{"formula": "isolated slab with 6 metal-atom layers built from bulk ferroelectric Pca21 ZrO2 in the (010) orientation", "case": "biaxially strained by -3%, bare surfaces, polar axis [001]", "xc": "r²SCAN on r²SCAN+rVV10 geometries", "remark": "not checked against measurements", "surface energy (mean of both faces, relative to the equally strained crystal) [J/m²]": 1.84, "energy above the unstrained bulk P21/c phase [meV per cation]": 623.7, "parent-crystal energy at the film's strain, referenced to the bulk monoclinic P21/c phase at zero strain [meV per cation]": 140.4, "abs. face-to-face vacuum-level offset [eV]": 0.03}
{"formula": "monolayer of In2Se3 based on the α-In2Se3 structure", "case": "biaxial strain ε = -1%, relaxation started from a polar configuration, tetrahedrally coordinated metal below and octahedrally coordinated metal above", "xc": "r²SCAN+rVV10", "remark": "not checked against measurements; another form is lower than the polar one", "lattice const. [angstrom]": 3.991, "thickness measured from the bottom atomic plane to the top atomic plane [angstrom]": 6.80, "height of the middle anion above the metals' mean [Å]": 0.405, "perpendicular 2D polarization P⊥ (positive from bottom to top) [pC/m]": -12.20, "ΔV (vacuum above minus vacuum below) [V]": -1.378, "mean in-plane 2D stress (positive if tensile) [N/m]": -1.09}
{"formula": "zinc-blende Si0.5Ge0.5", "sg": "F-43m", "case": "Pd on the Si site, alloy with ordered site occupancies, energetically preferred defect structure taken separately for each charge", "xc": "HSE06", "remark": "not checked against measurements", "V_rel (q = +1, EF = VBM) [Å^3]": 1.4, "relaxation volume of the defect with charge +1, electron chemical potential at the CBM [Å^3]": -1.4, "(dE_f/dε_∥)_min over orientations, (001) biaxial strain, tension positive, q = +1, EF = E_VBM [meV/%]": -50, "(dE_f/dε_∥)_max over orientations, (001) biaxial strain, tension positive, q = +1, EF = E_VBM [meV/%]": 10, "strain derivative of the defect formation energy for uniaxial stress along [110] (tensile strain positive), charge state +1, EF at the VBM, minimum over defect orientations [meV/%]": -71, "strain coefficient of the formation energy (tension positive) for uniaxial loading along [110] with free lateral relaxation, most positive over orientations, charge +1, Fermi level at EV [meV/%]": 24}
{"formula": "gas-phase reaction PF4 → PF3 + F", "xc": "a collision-limit estimate on ωB97M(2)//PBE0-D3(BJ)", "remark": "not checked against measurements", "maximum possible log10 k∞ at 200 °C, k∞ in s⁻¹": -7.8, "maximum possible log10 k∞ at 300 °C, k∞ in s⁻¹": -3.5, "maximum possible log10 k∞ at 400 °C, k∞ in s⁻¹": -0.5}
{"formula": "gas-phase ion-pair dissociation e⁻ + NFBr → NF⁺ + Br⁻ + e⁻", "xc": "ωB97M-V//ωB97X-D3(BJ)", "remark": "not checked against measurements", "0 K thermochemical limit for the reaction [eV]": 10.38}
{"formula": "the aqueous oxidation of the Si-Si bond of SiF-Si at a corner of a ten-atom cage cut from silicon and capped with H, as on a (111) face (a cluster model of silicon) by HO2⁻", "case": "3 further explicit waters, etchant at 1 mol/L, an alternative to the lowest path found, multistep oxidation", "xc": "ωB97M-V/C-PCM//B3LYP-D4", "remark": "this method missed its lab check", "ΔG‡ at 25 °C (maximum rise in G from the reactants or any prior minimum) [kJ/mol]": 71.8}
{"formula": "gas-phase dissociation MnMe → Mn + CH3", "xc": "PBE0-D3(BJ)//ωB97X-D3(BJ)", "remark": "not checked against measurements; a ground state's spin is unsure", "energy required to break the bond at T = 0 K [eV]": 1.54}
{"formula": "Ru (ruthenium metal)", "sg": "P63/mmc", "case": "unsupported nanowire of diameter 0.99 nm with its axis along [0001], made, periodic cell of 24 atoms, current parallel to the wire, at 300 K", "xc": "RPBE on rescaled r²SCAN geometries", "remark": "not checked against measurements; functionals differ widely on its moments", "conductance in the ballistic limit [G₀]": 7.44, "ballistic conductance per unit cross-sectional area [×10¹⁵ S/m²]": 0.741, "ballistic G/A as a fraction of the bulk value": 0.449, "conductivity relative to bulk at the same constant relaxation time": 0.127, "ballistic conductance fraction max(G↑, G↓)/(G↑ + G↓) [%]": 50}
{"formula": "the gas-phase dissociative ionization e⁻ + Ga(OMe) → Ga⁺ + OCH3 + 2 e⁻", "xc": "r²SCAN-D4//ωB97X-D3(BJ)", "remark": "not checked against measurements", "0 K thermochemical limit for the reaction [eV]": 10.11}
{"formula": "Co (cobalt metal)", "sg": "P63/mmc", "case": "cleavage fracture on a (0001) plane decorated with Ge_Co substitutional defects, 1 Ge per 4 primitive in-plane unit cells (planar density 4.78 × 10¹⁴ cm⁻²), electrically neutral cell, fracture plane between layers initially 1.98 Å apart", "xc": "PBEsol", "largest site magnetic moment with the two halves pulled rigidly apart by 2.2 Å [μ_B]": 1.76, "largest magnetic moment on any atom after complete rigid separation [μ_B]": 1.76}
{"formula": "gaseous CuMe", "case": "name: methylcopper", "xc": "PBE0-D3(BJ)//ωB97X-D3(BJ)", "remark": "not checked against measurements", "vertical ionization potential [eV]": 8.69, "adiabatic ionization potential [eV]": 8.56, "EA_vert [eV]": 0.40, "adiabatic EA [eV]": 0.44, "anion vertical electron detachment energy (VEDE) [eV]": 0.46}
{"formula": "cleavage of the Si–N bond by aqueous HF2⁻ in the Si(CH3)2(NH2)-NHSiH3 cluster model of SiCN", "case": "associative attack at 1 molar etchant, with 3 more water molecules included explicitly", "xc": "ωB97M-V/C-PCM//B3LYP-D4", "remark": "this method missed its lab check; the change with temperature is unreliable; probably overstates the barrier, as another protonated group would leave first; ωB97M-V's Si-N barriers are far below those from measured etch rates", "log10(k_Eyring/s⁻¹) per bond at 80 °C with 1 mol/L etchant": -0.2}
{"formula": "extra Al atom in low-density amorphous SiO2", "case": "q = +1, cell-to-cell mean", "xc": "DD-PBE0 on r²SCAN geometries", "remark": "not checked against measurements; the glass is a bond-switching model; an electronic state is unsure", "barrier for 10 Å migration out of its deepest site [eV]": 2.61}
{"formula": "surface reaction CCHCO_ads → CHC_ads + CO_ads over Ir(211)", "xc": "rev-vdW-DF2", "remark": "this method missed its lab check", "forward barrier Ea,fwd, referenced to the adsorbed reactant [eV]": 0.38}
{"formula": "polar o-HfO2 with 12.5% of the cations replaced by Al and 3.12% of the O sites left vacant as compensation", "case": "(001) film, 0% epitaxial strain, one Hf28Al4O62 SQS supercell", "xc": "r²SCAN+rVV10", "remark": "a more distorted form of the stress-free polar phase is lower", "mean Born effective charge on Al atoms [e]": 3.28, "mean Born effective charge on Hf atoms [e]": 5.10, "mean Born effective charge on O atoms [e]": -2.52}
{"formula": "AlN(0001), with NH2 on three in four of the top Al atoms and NH3 on the rest, after replacing 9.0 NH2 per nm² by F", "case": "1.00 nm² cell", "xc": "r²SCAN+rVV10", "remark": "from a provisional projection; the polar slab has an unscreened field", "mean F-Al ICOHP for added F bonded to 1 Al [eV]": -7.48, "mean ICOBI per F–Al bond, added F with 1 Al neighbours": 0.59}